Formula & System & Method & Remark & Core-level Ir 4f7/2 binding energy (from the Fermi level, calibrated to one measured line) [eV] & Core-level Ir 4f7/2 binding-energy shift (relative to the substrate's own line) [eV] \\
\hline
pristine iridium (111) substrate & surface Ir atom (bonded to 9 Ir, and to P of the adsorbate; 0.1 Å above the adsorbate-free surface's top heavy atom) beside reacted PH3 (split into PH2 (on Ir) and H (on Ir)), surface coverage 0.98 nm⁻² & PBEsol ΔSCF on r2SCAN+rVV10 geometries & its lab check passed, but had no case like this; other products may be lower & 60.62 & -0.19 \\